compound	symmetry	case	theory	remark	result	lab value
MnPt7Si2	I4/mmm, no. 139	-	WC	-	magnetization M 0.42 Bohr magnetons per atom	-
SrCuMnGe2	I-4m2	-	MACE-MPA-0 (machine-learned potential)	-	E_form -0.34 eV per atom	-
Rb3K2HgSb2	R-3m, no. 166	-	r2SCAN+SOC	-	DOS within ~0.2 eV of E_F 0.542 states/eV per atom	-
Sr2AlTaO6	P4/mmm, no. 123	P4/mmm starting geometry (form 1)	DFT-HSE06	-	computed E_g (direct) 4.482 eV	-
GeSe2	I-42d, no. 122	at 4 gigapascals	DFT-PBEsol	-	computed E_g (direct) 1.006 eV	GeSe2 (P21/c) at ambient pressure: band gap 2.5 eV (crystalline)
K2NiF4-type Ca2GeO4	I4/mmm, no. 139	-	DFT-r2SCAN	-	electron band mass 0.44 m0	-
Zn2HgTe3	P1, no. 1	uniaxial strain ∥ [001]: +1.2%	DFT-PBEsol	-	atomic volume 26.9 Å3/atom	-
CrCo2Ge	P4/mmm, no. 123	ε_biax = -1.6% in the (110) plane	OFR2	-	magnetization M 1.00 Bohr magnetons per atom	-
Zr2Co2Ni	Immm	-	MACE-MPA-0 (machine-learned potential)	-	bulk modulus 159 GPa	-
Pt3Ir2PdNi6	Pmm2, no. 25	-	PET-OMat-S (machine-learned potential)	-	G_VRH 93.14 GPa; Young's modulus (Voigt–Reuss–Hill average) 244.4 GPa; ν (Hill average) 0.312; isotropic aggregate V_P 4.759 km/s; shear sound speed (polycrystalline) 2.487 km/s; θ_D from the mean sound velocity 351.2 K	-
Nb2AuAl3	R-3m, no. 166	same cell size and shape as Nb2NiAl3	DFT-r2SCAN	-	bulk modulus 230 GPa	-
MnTaMoIr	P-43m, no. 215	-	DFT-PBEsol	-	shear sound speed (polycrystalline) 2.481 km/s; θ_D from the mean sound velocity 337.9 K	-
Ga4AlN3As2	Cm, no. 8	-	DFT-HSE06	doubtful: it includes the strain energy of another functional's geometry	E_form -0.39 eV per atom	-
LiTlTe2	I-42d, no. 122	-	DFT-PBEsol	-	computed E_g (direct) 0.778 eV	-
HfZn3AlGa2	P1	-	r2SCAN+SOC	-	computed band-gap energy 0.00 eV	-
RbKSc2S4	P-6m2	-	PET-MAD-S 1.6+D3(BJ) (machine-learned potential)	-	atomic volume 23.2 Å3/atom	-
Ag2AsOF5	Imm2, no. 44	ε_biax = +2% in the (001) plane	DFT-HSE06	-	computed E_g (direct) 3.316 eV; median optical transition energy 13.01 eV; strain-induced change in total energy 1.854 meV/atom; average in-plane stress (tensile positive) 1.056 GPa	-
MgMn2Hg2Te5	Imm2, no. 44	same cell size and shape as MgCd2Hg2Te5	DFT-PBEsol	-	magnetization M 1.00 Bohr magnetons per atom	-
Li2HfZr3N6	Cm	at 6 GPa	DFT-PBEsol	-	computed E_g (direct) 1.770 eV	-
Si	C2/m, no. 12	-	DFT-r2SCAN	-	computed E_g (direct) 0.863 eV	Si (Fd-3m): smallest direct gap 3.4 eV (300 K)
ZrTi4Ir	C2/m, no. 12	-	DFT-r2SCAN	-	DOS within ~0.2 eV of E_F 0.979 states/eV per atom	-
CdAl2O4	Imma	-	r2SCAN+rVV10	-	harmonic average of the effective mass of holes over crystal directions 1.133 m0	-
MnAl	Pm-3m, no. 221	ε_biax = +1.6% in the (001) plane	DFT (LDA)	-	magnetization M 0.88 Bohr magnetons per atom	-
BaCaAl4O8	Pm	-	WC	-	computed E_g (direct) 4.407 eV	-